DFT results

r2SCAN+rVV10 gives an intact Si–O bond close to the interface between amorphous SiO$_{2}$ and the amorphous InGaZnO$_{4}$ beneath it (model 2) (2.1 Å into the amorphous SiO2 from interface 1, total charge 0, reaction: Si-O + H2O → Si-OH + H-O) (remark: one path at one site in one model; may include a change elsewhere in the stack; not checked against measurements) a forward barrier of 1.69 eV, a reverse barrier of 1.14 eV and a reaction energy (final less initial state) of 0.55 eV.
HISS predicts that an As dangling bond with two Ga and one Al back bonds near the interface between Al$_{2}$O$_{3}$ and As-terminated GaAs(001) (1.0 Å into the GaAs from interface 2, the lower As-terminated (001) face of GaAs against Al2O3, total charge 0, reaction: As-H → bare As + H in a nearby bond) (remark: one path at one site in one model; the bonds that change differ from those named; not checked against measurements) has a forward barrier of 1.81 eV.
r²SCAN predicts that missing O atom near the interface of amorphous HfO$_{2}$ with amorphous InGa$_{3}$Zn$_{2}$O$_{8}$ (0.7 Å into the amorphous InGa3Zn2O8 from interface 1, total charge +2, reaction: H in the O vacancy + H on a nearby anion → the vacancy + H2) (remark: one path at one site in one model; the H2 is bound to the site; the reactants have a lower arrangement; not checked against measurements) has a forward barrier of 1.03 eV.
HSE gives an O vacancy near the interface of Al2O3 on Si(001) (1.4 Å into the amorphous Al2O3 from interface 1, the upper (001) face of Si against Al2O3, total charge +1, reaction: H in the O vacancy → the vacancy + H on a nearby anion) (remark: one path at one site in one model; not checked against measurements) a forward barrier of 2.45 eV, a reverse barrier of 0.08 eV and a reaction energy (final less initial state) of 2.37 eV.
LC-ωPBE predicts that a carbon dangling bond back-bonded to three silicon atoms near the interface of SiO$_{2}$ with the (11$\bar{2}$0) face of 4H-SiC (0.8 Å into the 4H-SiC from interface 2, total charge 0, reaction: C• + H2 → C-H + H) (remark: one path at one site in one model; the same calculation in HSE06 missed its lab check) has a forward barrier of 0.97 eV, a reverse barrier of 0.86 eV and a reaction energy (final less initial state) of 0.11 eV.
HSE predicts that a Si dangling bond (backed by two Si and one O) near the interface of SiO2 on Si0.75Ge0.25(001) strained to Si (0.7 Å into the Si0.75Ge0.25 from interface 2, total charge +1, reaction: among the atoms of Si-H + H on an anion, a step that breaks O-H and forms H-H) (remark: one path at one site in one model; a more direct path may be much lower; the H2 is bound to the site; this method missed its lab check) has a forward barrier of 0.21 eV and a reverse barrier of 0.06 eV.
LC-ωPBE gives a Ge dangling bond (backed by three Ge) near the interface of nitrided GeO2 on Ge(001) (0.9 Å into the Ge from interface 1, total charge 0, reaction: Ge• + H2 → Ge-H + H) (remark: one path at one site in one model; the released atom ends up bonded, not free; not checked against measurements) a forward barrier of 1.37 eV.
HSE gives missing O atom near the interface of amorphous Al$_{2}$O$_{3}$ with amorphous InGaZnO$_{4}$ (2.4 Å into the amorphous InGaZnO4 from interface 1, total charge +1, reaction: H in the O vacancy → the vacancy + H on a nearby anion) (remark: one path at one site in one model; the reactants have a lower arrangement; not checked against measurements) a forward barrier of 1.33 eV.
RPBE predicts that a regular Hf-O bond near the interface of amorphous HfO2 on amorphous InGaZnO4 (2.3 Å into the amorphous HfO2 from interface 1, total charge 0, reaction: Hf-O + H2 → Hf-H + H-O) (remark: one path at one site in one model; not checked against measurements) has a forward barrier of 0.36 eV, a reverse barrier of 0.29 eV and a reaction energy (final less initial state) of 0.06 eV.
RPBE gives a regular Ga-O bond near the interface of amorphous Al2O3 on β-Ga2O3(-201) (1.8 Å into the β-Ga2O3 from interface 1, total charge 0, reaction: Ga-O + H2 → Ga-H + H-O) (remark: one path at one site in one model; an end point may not be fully relaxed; the reactants have a lower arrangement; not checked against measurements) a forward barrier of 1.20 eV.
r²SCAN predicts that a twofold-coordinated N with a dangling bond (bonded to two Si) near Si$_{3}$N$_{4}$/Al$_{0.25}$Ga$_{0.75}$N interfaces on polar Al$_{0.25}$Ga$_{0.75}$N faces (1.8 Å into the amorphous Si3N4 from interface 2, the N face, (000-1), of Al0.25Ga0.75N against Si3N4, total charge 0, reaction: among the atoms of N• + H2, a step that breaks N-H and N-H and forms N-Si, N-H and Si-H) (remark: one path at one site in one model; a more direct path may be much lower; not checked against measurements) has a forward barrier of 2.13 eV.
LC-ωPBE predicts that a Si dangling bond (backed by three N) near the interface of Si3N4 on the polar faces of GaN (1.0 Å into the amorphous Si3N4 from interface 2, the N face, (000-1), of GaN against Si3N4, total charge 0, reaction: Si• + H2 → Si-H + H) (remark: one path at one site in one model; not checked against measurements) has a forward barrier of 0.59 eV.